Computed values

At the LAK on r2SCAN geometries level, a Zn atom (bonded to 4 O; 3.32 Å from the defect) at interstitial H (charge -1; as H on metal; nearest metals Zn at 1.7 Å, In at 2.0 Å, Ga at 2.7 Å, In at 3.2 Å and In at 3.3 Å) in In-Ga-Zn oxide (amorphous, 2:1:1 metal atomic ratio) (remark: such values missed their lab check; a learned potential made the glass; usually not the lowest form at this charge) shows a quadrupole coupling C_Q of ⁶⁷Zn of 24.2 MHz.
At the HSE06 level, S-substitutional Si in freestanding ML 2H-WS<sub>2</sub> (remark: the spin is unsure; such sites, shapes and spins missed their lab check) shows a net spin moment (charge 0) of 0.0 μB.
At the HSE06 on r2SCAN geometries level, an O atom (bonded to 2 In and 1 Ga at 1.80 to 2.12 Å) (the lower in coupling of 2 such) in In-Ga-Zn oxide (amorphous, 2:2:1 metal atomic ratio) (melt-quench model no. 2, without defects) (remark: such values missed their lab check; a learned potential made the glass) shows a quadrupole coupling C_Q of ¹⁷O of -3.80 MHz.
At the RPBE + dilute-defect thermodynamics with r2SCAN vibrations level, a native rhodium interstitial (Rh<sub>i</sub>) in rhodium silicide in #198 (most favourable hollow-site position identified, excluding dumbbell configurations) (remark: not checked against measurements) shows a log10 of the equilibrium concentration per lattice site at 400 °C (stoichiometric crystal) of -24.4, a log10 of the equilibrium concentration per lattice site at 400 °C (0.2 at.% excess Rh) of -19.8 and a log10 of the equilibrium concentration per lattice site at 400 °C (0.2 at.% excess Si) of -29.0.
At the scalar-relativistic r2SCAN level, an isolated pair of neutral H and Au atoms (lowest electronic state found) shows a highest occupied orbital energy (1.3 Å apart) of -6.70 eV.
According to RPBE ΔSCF on r2SCAN+rVV10 geometries, a Cl atom (bonded to As; one of 2 alike) of intact adsorbed AsCl3 on bare Cu(111) (coverage 1.14 per nm²) (remark: its lab check passed, but had no case like this; at best metastable, as a reacted form is lower) has a core-level Cl 2p3/2 binding energy (from the Fermi level, calibrated to one measured line) of 198.31 eV.
At the HSE06 level, chlorine on the carbon site (Cl<sub>C</sub>) in 4H-silicon carbide in #186 (hexagonal C site, spin moment 1 μB in charge state 0 and 0 μB in charge state -1) shows a transition level above valence band (0/-1) of 2.81 eV and a transition level below conduction band (0/-1) of 0.33 eV.
At the r2SCAN+rVV10//rev-vdW-DF2 level, the step in which adsorbed RhH(PF<sub>3</sub>)<sub>2</sub> and adsorbed H react to give adsorbed Rh(PF<sub>3</sub>)<sub>2</sub> and adsorbed H<sub>2</sub> on Rh(111) (remark: this method puts whole depositions too far uphill; a bond is so stretched that an adsorbate may be little more than its pieces; a ligand is bound by another atom than usual; the slab's lower magnetic state isn't used) shows a reaction energy (each species adsorbed separately) of 0.78 eV.
According to r2SCAN, a periodically ordered alloy containing 1 Ti_Si per 16 Si lattice sites in silicon in #227 (cell formula Si<sub>15</sub>Ti, SG F-43m, charge 0, shear plane (111), shear direction [11-2], other σ<sub>ij</sub> = 0) (remark: the structure may change to another form before the highest stress) has a volume change (at 28% shear strain) of -5.1 %.
According to r2SCAN+rVV10//rev-vdW-DF2, the reaction AlH(iPr-amd)* → AlH* + iPr-amd* on Al/Co-terminated CoAl(110) (iPr-amd: N,N'-diisopropylacetamidinate) (remark: this method puts whole depositions too far uphill; the slab's lower magnetic state isn't used) has a reaction energy (each species adsorbed separately) of 1.15 eV.
At the r2SCAN+rVV10 level, m-phase HfO<sub>2</sub> (P21/c) with a cerium content of 6.25% of all cations (in-plane cell vectors of the polar phase's (111) plane scaled by 0% biaxial strain, own orientation of lowest energy, one special quasi-random Hf<sub>30</sub>Ce<sub>2</sub>O<sub>64</sub> cell) (remark: the monoclinic phase is strongly distorted) shows a mean Bader charge of Ce of 2.42 e, a mean Bader charge of Hf of 2.73 e and a mean Bader charge of O of -1.36 e.
According to detailed balance with unit sticking on RPBE//rev-vdW-DF2, MoO<sub>2</sub>Cl<sub>2</sub> on Mo/N-terminated β-Mo<sub>2</sub>N(001) (remark: the same calculation in rev-vdW-DF2 missed its lab check on binding energies) has a log10 of the desorption rate constant in s⁻¹ (200 °C) of -18.4, a log10 of the desorption rate constant in s⁻¹ (300 °C) of -11.9 and a log10 of the desorption rate constant in s⁻¹ (400 °C) of -7.4.
According to r2SCAN-D4/SMD//B3LYP-D4, the aqueous cleavage of the Si-N bond of Si(NHSiH3)2F-NHSiH3 (a cluster model of silicon nitride) by water (helped by NH4⁺) (with 3 extra explicit water molecules and 1 M etchant, via an associative route) (remark: this method missed its lab check; the change with temperature is unreliable; ωB97M-V's Si-N barriers are far below those from measured etch rates) has a log10 of the Eyring rate per bond in s⁻¹ (80 °C, 1 mol/L of etchant) of 1.9.
According to rev-vdW-DF2, subsurface interstitial B under the Co/Si-terminated CoSi(100) surface (1.3 B atoms/nm², most stable site 2.15 to 4.3 Å deep) (remark: metastable, as a structure with a displaced host atom lies lower) has a vibrational frequency of B in the fixed host (lowest of three modes) of 596 cm⁻¹, a vibrational frequency of B in the fixed host (middle of three modes) of 656 cm⁻¹ and a vibrational frequency of B in the fixed host (highest of three modes) of 704 cm⁻¹.
According to scalar-relativistic r2SCAN, an isolated pair of neutral Li and Fe atoms (lowest electronic state found) has a highest occupied orbital energy (0.07 Å apart) of -3.86 eV, a highest occupied orbital energy (0.1 Å apart) of -3.05 eV, a highest occupied orbital energy (0.125 Å apart) of -5.22 eV, a highest occupied orbital energy (0.15 Å apart) of -5.23 eV, a highest occupied orbital energy (0.2 Å apart) of -5.25 eV and a highest occupied orbital energy (0.25 Å apart) of -5.27 eV.
At the ωB97M-V//ωB97X-D3(BJ) level, gaseous C2H5 (name: ethyl radical) (remark: more diffuse functions might bind the anion more; the ion is at best metastable) shows a C 2p share of the extra electron's orbital in the relaxed anion of 81 %, a H 1s share of the extra electron's orbital in the relaxed anion of 8 %, a C 2s share of the extra electron's orbital in the relaxed anion of 8 % and a root-mean-square radius of the extra electron's orbital in the relaxed anion of 1.6 Å.
At the LDA level, Zr-doped Sr<sub>2</sub>TiO<sub>4</sub> (Ruddlesden-Popper phase, 1 Ti replaced per 4 formula units) (stress-free, space group P4/m, the ideal Ruddlesden-Popper cell's axes a ≤ b, single domain at 0 K and fixed strain) (remark: the same calculation in r2SCAN+rVV10 missed its lab check) shows a mean static permittivity of 60.8, a static permittivity along a of 82.1, a static permittivity along b of 82.1 and a static permittivity along c of 18.3.
According to rev-vdW-DF2 with spin-orbit coupling, a vertical heterostructure of WS<sub>2</sub>, MoS<sub>2</sub> and WS<sub>2</sub> monolayers stacked AbA CaC AcA from the bottom up (site letters run upward, cations lowercase and anions uppercase, layers constrained to equal in-plane lattice constants) (remark: not checked against measurements) has a valence band maximum relative to the vacuum above (at Γ) of -5.490 eV, a share of the valence band maximum on layer 1 from the bottom of 33 %, a share of the valence band maximum on layer 2 from the bottom of 50 %, a share of the valence band maximum on layer 3 from the bottom of 17 %, a conduction band minimum relative to the vacuum above (at 0.53 of the way from Γ to K) of -4.413 eV and a share of the conduction band minimum on layer 1 from the bottom of 15 %.
At the LAK on r2SCAN geometries level, a Zn atom (bonded to 4 O; 3.76 Å from the defect) at an O vacancy (charge +2; the missing O was bonded to 1 Ga and 2 Zn; nearest metals Zn at 2.4 Å, Zn at 2.6 Å, Ga at 2.8 Å, Ga at 3.4 Å and Ga at 3.4 Å) in In-Ga-Zn oxide (amorphous, 1:3:2 metal atomic ratio) (remark: such values missed their lab check; a learned potential made the glass) shows a quadrupole coupling C_Q of ⁶⁷Zn of 22.2 MHz.
According to r2SCAN+rVV10//rev-vdW-DF2, loss of one F atom from adsorbed SiHF to the surface, forming SiH* and F*, on Si-terminated TaSi<sub>2</sub>(10-12) (remark: not checked against measurements; the surface itself rearranges) has a reaction energy (each species adsorbed separately) of 0.04 eV.
According to r2SCAN+rVV10, MeOH adsorbed on bare TiN(111), ending in Ti (coverage 1.08 × 10¹⁴ cm⁻², molecular state) (remark: the slab's magnetism is unchecked; the slab's magnetism is probably much exaggerated; at best metastable, as a reacted form is lower in r2SCAN+rVV10) has a deformation energy of the surface of 0.04 eV, a deformation energy of the adsorbate of 0.08 eV, an interaction energy of the deformed adsorbate and surface of -1.17 eV, a nonlocal dispersion term of the adsorption energy of -0.23 eV, a zero-point energy change on adsorption of -0.01 eV and a highest harmonic wavenumber of the adsorbate of 3243 cm-1.
At the rev-vdW-DF2 level, CH3C(CH2)CH3 adsorbed on Mo(110) shows a shortest bond from adsorbate C to surface Mo of 2.22 Å, a shortest bond from adsorbate H to surface Mo of 2.07 Å, a C-H bond length within the adsorbate of 1.15 Å and a longest C-C bond length within the adsorbate of 1.52 Å.
At the r2SCAN with HSE06 band edges level, molybdenum on the gallium site (Mo<sub>Ga</sub>) in gallium arsenide (remark: spin-orbit coupling matters here, and is left out; less sure for a partly filled d or f shell; a charge may not be stable) shows a transition level above valence band (+1/0) of 0.95 eV, a transition level below conduction band (+1/0) of 0.40 eV, a transition level above valence band (0/-1) of 1.05 eV and a transition level below conduction band (0/-1) of 0.31 eV. Measurements on GaAs (F-43m) find a defect level below the conduction band of 0.806 eV (for Mo, acceptor, substitutional, Ga site uncertain, luminescence).
According to r2SCAN, a near-interface Al_Si defect on a Si DB site (three N neighbors) in the SiO<sub>2</sub>/Si<sub>3</sub>N<sub>4</sub> stack (depth in a-Si<sub>3</sub>N<sub>4</sub> = 2.0 Å, relative to interface 1) (remark: one site in one model; the same calculation in HSE06 missed its lab check) has a transition level above valence band of amorphous Si3N4 (0/-1) of 2.47 eV.